Calculated properties

When a C atom (in a molecule with no bond to the surface; bonded to 2 H and 2 C) of intact adsorbed (3-aminopropyl)triethoxysilane on amorphous SiO2 with 4.1 OH per nm² (coverage 0.69 per nm²) is calculated with r2SCAN ΔSCF on r2SCAN+rVV10 geometries (remark: not checked against measurements; one small patch, and a learned potential made the glass; the surface is metastable, as it has a lower form), the core-level C 1s binding-energy shift (relative to C bonded to 2 H and 2 C in gaseous APTES) is 0.46 eV, the initial-state part of the C 1s shift (relative to C bonded to 2 H and 2 C in gaseous APTES) is 1.02 eV and the final-state (screening) part of the C 1s shift (relative to C bonded to 2 H and 2 C in gaseous APTES) is -0.56 eV.